When the metal atom (of those within 4 Å) whose 1s level changes most at interstitial H (charge +1) in amorphous InGaZnO_x (In/Ga/Zn molar ratio 1/2/1) is calculated with HSE06 on r2SCAN geometries (remark: such values missed their lab check; a learned potential made the glass; some sites include a lasting rearrangement of the glass), the mean abs(C_Q) of ⁶⁷Zn for 13 sites with Zn as that atom is 27.6 MHz, the minimum magnitude of the ⁶⁷Zn quadrupolar coupling constant C_Q over 13 sites where that atom is Zn is 19.1 MHz, the largest absolute ⁶⁷Zn NQCC (C_Q) of 13 sites with Zn in that position is 54.6 MHz, the SD (1σ) of abs(C_Q) for ⁶⁷Zn over 13 Zn sites is 10.0 MHz, the mean absolute ⁷¹Ga quadrupolar coupling constant C_Q over 9 sites where that atom is Ga is 18.8 MHz and the smallest absolute ⁷¹Ga NQCC (C_Q) across 9 sites where that atom is Ga is 12.2 MHz.